Calculated properties

HSE06 predicts that PbMgSSe in R-3m, no. 166 (ordered R3m structure with 12% unlike-atom pairs) has an energy relative to the R-3m order of 3.968 meV/atom.

r2SCAN predicts that La4AgZn2Al in C2/m, no. 12 (C2/m-type ordering) (remark: doubtful: it includes the strain energy of another functional's geometry) has an energy relative to the R-3m order of -1.068 meV/atom.